DFT results

HfZrO4 (space group Pc), Si on Hf's site next to Sr on Hf's site, polar orthorhombic phase, Hf and Zr in alternate (001) planes, charge -1, spin 1/2, about C1 symmetry, nucleus: Zr with 7 O at 2.06 to 2.34 Å, 2.15 Å from the atom with the most spin by r2SCAN on HSE06 geometries (remark: this charge is never the stable one) => quadrupole coupling eQVzz/h of ⁹¹Zr 33.2 MHz, net spin on the atom (in its Voronoi cell) 0.003 electrons